Computed values

Ba2O6PaY (Fm-3m) (at 10 gigapascals) was studied in LAK, where its calculated band gap Eg equals 4.07 eV.